Calculations on CsBa2SnS4Cl in I4/mcm, no. 140 with hybrid DFT (HSE06) yield a theoretical energy band gap of 3.37 eV. Measurements on CsBa2SnS4Cl (α, monoclinic) find a band gap of 2.6 eV. With r2SCAN+rVV10, we obtain for C5H4O2 in Pna21, no. 33 a theoretical energy band gap of 3.19 eV. With r2SCAN+rVV10, we obtain for Tb7FeI12 in R-3 an elastic modulus c11 of 43.3 GPa, an elastic modulus c12 of 12.6 GPa, an elastic modulus c13 of 11.4 GPa, an elastic modulus c33 of 40.0 GPa, an elastic modulus c44 of 13.7 GPa and an elastic modulus c14 of 2.7 GPa. With DFT (r2SCAN), we obtain for Cs3(HPO4)(H2PO4) in Cm a ΔE(VB1–VB2) of 0.29 eV.